Calculated properties

With PBEsol, we obtain for a (110) slab of Hf₅ZrCo₄ [P4/mmm, tetragonal] (8.9 Å film) a net moment of 0.0 μB/atom. Calculations on neutral Si on the Co site in CoAlSi [P2₁/m, monoclinic] (36-atom cell) with PBEsol yield a density of states within about 0.4 eV of the Fermi level of 0.423 states/eV per atom. Calculations on TaMoAs₂ [P-3m1, trigonal] with r2SCAN+SOC yield an energy of formation of -0.4 eV/atom. Calculations on a (10-10) slab of LuAgSn [P6₃mc, hexagonal] (8.0 Å film) with SOGGA (remark: doubtful: it includes the strain energy of another functional's geometry) yield a surface energy of 1.5 J/m2. Calculations on a neutral Ga monovacancy in CaNi₂Ga₂ [I4/mmm, tetragonal] (25-atom cell) with r²SCAN yield a density of states within about 0.4 eV of the Fermi level of 0.580 states/eV per atom. Calculations on O-site P (site 2 of 4) in SrCaRu₂O₆ [Amm2, orthorhombic] (1 in 18) with HSE06 yield a substitution energy of 4.5 eV. Calculations on a sheet of WSnS4 [Pmmn] (1 layer) with r2SCAN+rVV10+SOC yield a cleavage energy of 0.3 J/m2. Calculations on a (110) slab of NiAgAl₂ [P4/mmm, tetragonal] (6.1 Å film) with TM (remark: doubtful: it includes the strain energy of another functional's geometry) yield a surface energy of 1.6 J/m2. With r²SCAN, we obtain for Sc₈TaSbS₄ [Amm2, orthorhombic] (remark: doubtful: the cell and its end members may not have kept one structure) an energy of mixing from Sc4SbS2 and Sc4TaS2 in the Cmcm structure of -16.68 meV/atom. With MVS, we obtain for In₂VO₅ [Cmcm, orthorhombic] a calculated band gap of 0.0 eV. Calculations on a (110) slab of WRu₂Zn [P4/mmm, tetragonal] (6.5 Å film) with r²SCAN yield a surface energy of 2.6 J/m2. With SOGGA, we obtain for a (001) slab of LiCaAs (about 8 Å thick) an electron affinity of 1.9 eV. With PBEsol, we obtain for In₃Ga₃P₂Sb₄ [C222, orthorhombic] an energy of formation of -0.1 eV/atom. With N12, we obtain for Al-site Ge in AuAl [P-6m2, hexagonal] (1 in 12) a density of states within about 0.4 eV of the Fermi level of 0.283 states/eV per atom. With MACE-MPA-0 (machine-learned potential), we obtain for a neutral Cu vacancy in ScTiCu4Al2 [P4/mmm] (32-atom cell, from the pure elements) a defect formation energy of 0.9 eV. With PBEsol, we obtain for a (101) slab of Zr₄NiP [P4/mcc, tetragonal] (8.1 Å film) a work function of 3.5 eV. With optPBE-vdW, we obtain for a sheet of NiO2 [P63mc] (3 layers) a hole mass (harmonic mean over directions) of 3.040 m_e. With LDA, we obtain for N-site Si in La₄NS₃Cl₃ [P6₃mc, hexagonal] (1 in 4) a net spin moment of the cell of 1 μB and a largest spin moment on one atom of 0.468 μB. With SG4, we obtain for a (110) slab of Hf₂TiNi [P4/mmm, tetragonal] (4.4 Å film) a work function of 3.8 eV. Calculations on ZnGa₂Se₂S₂ [P-42m, tetragonal] with r²SCAN yield a shear modulus (Hill average) of 32.21 GPa, a Young's modulus (Hill average) of 80.89 GPa, an elastic constant C11 of 84.27 GPa, an elastic constant C12 of 50.05 GPa, an elastic constant C13 of 38.26 GPa and an elastic constant C33 of 77.58 GPa. Calculations on Fe-site Ru (site 1 of 3) in Fe₅Ga₃ [Cmmm, orthorhombic] (10% Ru) with PBEsol yield a density of states within about 0.4 eV of the Fermi level of 0.845 states/eV per atom, a spin polarisation near the Fermi level of -55.79 %, a net spin moment of the cell of 18.83 μB and a largest spin moment on one atom of 2.158 μB. With TASK, we obtain for the (100) surface of CdHgS2 [Pna21] (7.2 Å film) an electron affinity of 3.8 eV. With PBEsol, we obtain for Au₄Cu₂ZrPbTe₈ [Amm2, orthorhombic] a density of states within about 0.4 eV of the Fermi level of 0.529 states/eV per atom, a highest zone-centre vibration of the computed cell of 203.0 cm⁻¹ and an energy of mixing from Au2CuPbTe4 and Au2CuZrTe4 in the I-42m structure of 1.591 meV/atom. Calculations on Sb₆STe₈ [Cm, monoclinic] with PET-OMAD-S+D3(BJ) (machine-learned potential) (remark: without LO-TO splitting) yield a top optical phonon of 212 cm-1.